Simulation summary

| crystal | space group | case | theory | E<sub>C</sub> − E<sub>D</sub> (DD-RSH-CAM) [eV] | defect acceptor level above the VBM (DD-RSH-CAM) [eV] | deepest defect level from the nearest band edge (DD-RSH-CAM) [eV] |
|---|---|---|---|---|---|---|
| orthorhombic BaSiO<sub>3</sub> | No. 19 | substitutional Al on the Si site | the study of a defect in DD-RSH-CAM (with r2SCAN's lattice and size correction) | 6.06 | 3.08 | 3.08 |